First-principles data

| crystal | space group | method | remark | cross-section at the first peak of the O K edge by the Bethe-Salpeter equation [Mb] |
|---|---|---|---|---|
| OF7P | Amm2 | the Bethe-Salpeter equation for an X-ray absorption spectrum (on r²SCAN's bands) | - | 9.72 |
| Al3MgNOF12 | P1 | the Bethe-Salpeter equation for an X-ray absorption spectrum (on r²SCAN's bands) | at one of O's 3 sites | 9.09 |